{"formula": "Ca2MgCu3", "sg": "R-3m", "xc": "r2SCAN meta-GGA", "Vzz(Ca) [×10²¹ V/m²]": 0.36, "asymmetry parameter of the electric field gradient at Ca": 0.00, "size of the Ca NMR quadrupolar coupling CQ [MHz]": 0.359, "max. NQR freq. (Ca) [MHz]": 0.077, "Vzz(Mg) [×10²¹ V/m²]": -0.75, "asymmetry parameter of the electric field gradient at Mg": 0.00}